| Formula | Space group | Case | Theory | Result | measured |
|---|---|---|---|---|---|
| orthorhombic Ba₄HfSnTi₂O₁₂ | No. 38 | - | MACE-MPA-0 (machine-learned potential) | E_form -3.08 eV atom⁻¹ | - |
| hexagonal MoRu | No. 187 | biaxially strained by +2.4% in the (0001) plane, cell otherwise fixed | PBEsol | theoretical energy gap 0.00 eV | unstrained Mo0.5Ru0.5 (alloy): band gap = 0 eV (a metal, no gap) |